DFT results

monoclinic hafnium oxide [P21/c, No. 14], V_O-La_Hf, charge -2, spin 1/2, on the O site with 3 Hf at a mean 2.08 Å, about C1 symmetry, nucleus: Hf with 7 O at 2.05 to 2.24 Å, 3.53 Å from the atom with the most spin by DD-PBE0 on HSE06 geometries (remark: hardly checked against measurements for such a metal; the orbital term is left out, and may be large; the isotropic part lacks core polarization) => isotropic hyperfine coupling constant of ¹⁷⁷Hf 14.7 MHz, dipolar ¹⁷⁷Hf hyperfine coupling constant T (A∥ = a_iso + 2T) 0.59 MHz